formula  symmetry  method  result
MnHfN2  I4_1/amd  r2SCAN  incompressibility 194 GPa
lithium hexachloroiridate(IV)  Pnnm  r2SCAN  me* along c 1.3 mₑ; effective mass of electrons along the crystallographic a axis 2.4 mₑ; effective electron mass in the b direction 2.5 mₑ
PdZn4  Cmmm  r2SCAN  maximum ρλ over the transport axes 11.3 ×10⁻¹⁶ Ω m²
Y3Ni7As4  C2/m  r2SCAN  interband ε2 averaged over 800–2500 nm 26
Ca2RhP  R3m  r²SCAN+rVV10  ωp 4.07 eV; RMS Fermi velocity 5.42 ×10⁵ m/s; product of resistivity and mean free path 17.9 ×10⁻¹⁶ Ω m²; lowest plasma frequency ωp 1.06 eV; ωp,max 4.93 eV; figure of merit ρλ along the optimal transport axis 12.4 ×10⁻¹⁶ Ω m²
K2LaNpTe4  P2/m  r²SCAN+rVV10 shifted to the HSE06 gap  calculated onset energy in excess of the band gap Eg 0.28 eV; direct absorption onset at α = 10 μm⁻¹ 2.35 eV; direct absorption coefficient at 589 nm 2.8 per μm; photovoltaic efficiency limit of a 0.5 μm film from direct optical transitions 23.4 %
SrCaBi3  Pnna  r²SCAN+rVV10  stiffness coefficient c44 28.2 GPa; stiffness coefficient c55 16.4 GPa; stiffness coefficient c66 23.2 GPa
C8H7N3OS  P2_1/c  HSE06  calculated smallest direct band-gap energy Eg,dir 3.29 eV; calculated band gap with SOC 2.82 eV